DFT results

Calculations on orthorhombic Ca2Pt5Si3 in Ibam with r2SCAN yield a calculated band gap with spin-orbit coupling of 0.00 eV.
With r2SCAN+U, we obtain for ZnCr2O(PO4)2 in Pnma a bulk over shear modulus of 1.94, a longitudinal sound speed of 6.37 km/s, a transverse sound speed of 3.52 km/s, a mean sound speed of 3.92 km/s, a Debye temperature of 524 K and a minimum lattice thermal conductivity of 1.5 W/(m K).
With r2SCAN, we obtain for trigonal NaRhTeO6 in P-31c a formation energy of -1.08 eV/atom.
With r2SCAN, we obtain for tin-119 Mössbauer spectra of monoclinic Au5AlSn in C2/c an isomer shift against CaSnO3 or SnO2 (Sn) of 2.25 mm/s, a quadrupole splitting (Sn) of 1.79 mm/s, a field gradient Vzz (Sn) of -19.0 ×10²¹ V/m² and a field gradient's asymmetry (Sn) of 0.93.
Calculations on tetragonal Hf5NbZn4 in P4/mmm with r2SCAN yield a mean Bader basin volume (Hf) of 17.0 Å³, a mean Bader basin volume (Nb) of 21.3 Å³ and a mean Bader basin volume (Zn) of 19.0 Å³.
With r2SCAN, we obtain for monoclinic Ni8RhPt2 in C2/m a volume of 11.9 Å³/atom.
Calculations on monoclinic C16H30N2O4 in C2 with r2SCAN+rVV10 yield an elastic constant (C44) of 4.7 GPa, an elastic constant (C55) of 5.1 GPa, an elastic constant (C66) of 10.4 GPa, an elastic constant (C15) of -0.3 GPa, an elastic constant (C25) of -0.7 GPa and an elastic constant (C35) of -3.4 GPa.
Calculations on tetragonal AgB2O4 in I-42d with r2SCAN yield a mean Bader charge (Ag) of 1.08 e, a mean Bader charge (B) of 2.44 e and a mean Bader charge (O) of -1.49 e.
Calculations on monoclinic C16H19FO in P21 with r2SCAN+rVV10 yield a nearest neighbours (C–H) of 1.08 Å, a nearest neighbours (C–O) of 1.21 Å, a nearest neighbours (C–C) of 1.38 Å and a nearest neighbours (C–F) of 1.42 Å.
Calculations on monoclinic Y4GeSb2Se in P2/m with r2SCAN+rVV10 yield a states at the Fermi level of 0.13 per eV per atom.
With r2SCAN, we obtain for cubic MgZrPtGa in F-43m a volume of 17.6 Å³/atom.
With r2SCAN, we obtain for tetragonal HfPt2Cu in P4/mmm a unscreened plasma energy of free electrons of 5.20 eV, a least unscreened plasma energy over polarisations of 3.42 eV, an interband onset of 0.46 eV, a sunlight absorbed by an opaque piece of 48 %, a daylight through a 10 nm film of 18 % and a width of hyperbolic range of 0.20 eV.
Calculations on 1:2 ordered perovskite barium calcium tantalate with r2SCAN yield a bulk over shear modulus of 1.65, a longitudinal sound speed of 5.84 km/s, a transverse sound speed of 3.38 km/s, a mean sound speed of 3.76 km/s, a Debye temperature of 456 K and a minimum lattice thermal conductivity of 1.2 W/(m K).
Calculations on Fe4Ge in I4/m with r2SCAN yield an interband ε2 (3 eV) of 14 and an interband ε2 (5 eV) of 7.4.
Calculations on sodalite-type Na4Ga3Ge3O12(BH4) with r2SCAN yield a bulk modulus of 53 GPa.
With r2SCAN+rVV10, we obtain for trigonal NaIn2AlCl6 in P-3m1 a volume of 26.9 Å³/atom.